DFT results

Q: What does r2SCAN molecular dynamics give for a recoiling Si atom in Si3N4 (trisilicon tetranitride) (β-Si3N4 structure, bonded to 4 N, 182-atom cell at 0 K, kicked about 3° off [-1010], 55° from pointing at a bonded neighbour, on a line that passes 0.9 Å from the N atom 3.2 Å ahead) (remark: not checked against measurements)?
A: The stored defect energy after relaxation (74 eV PKA) is 16.95 eV.